Cs5F4I (space group C2/m) was studied in AM05 (remark: doubtful), where its orientationally averaged effective hole mass (harmonic average) equals 1.341 m_0.
MgLaAuP2 (space group P3m1) was studied in WC, where its orientationally averaged effective hole mass (harmonic average) equals 0.282 m_0.
Within rVV10, PtN2O2 (space group R-3m) (remark: doubtful) is found to have an orientationally averaged effective hole mass (harmonic average) of 3.405 m_0.
BaCaZnTe3 (space group Cmcm) was studied in TM, where its orientationally averaged effective hole mass (harmonic average) equals 0.383 m_0.